Boltzmann equation in r2SCAN+U predicts that ZrVO4 in P2/c, #13 (remark: without scattering by spins) has a ratio of the largest to the smallest principal lattice thermal conductivity at room temperature in r2SCAN with a Hubbard U correction of 1.74, a r2SCAN+U phonon thermal conductivity at room temperature in the direction of poorest heat conduction of 6.12 W/m-K and a r2SCAN+U BTE lattice thermal conductivity κ_lat at room temperature, averaged over x, y and z of 8.71 W/m-K.